- OH-terminated amorphous SiO₂ (4.1 OH nm⁻²), MoOCl4 adsorbed, in-plane cell area 1.45 nm²: transition-state theory on ωB97M-V//r²SCAN+rVV10 (remark: not checked against measurements; one patch of a glass that a learned potential made; the slab has a lower form) k_B T² d ln k_des/dT for molecular desorption at 250 °C 0.89 eV, log10 k_des (k_des in s⁻¹) for desorption of the intact molecule at 150 °C 6.8, log10 k_des (k_des in s⁻¹) for desorption of the intact molecule at 250 °C 8.9, log10 k_des (k_des in s⁻¹) for desorption of the intact molecule at 350 °C 10.2, log10 k_des (k_des in s⁻¹) for desorption of the intact molecule at 450 °C 11.2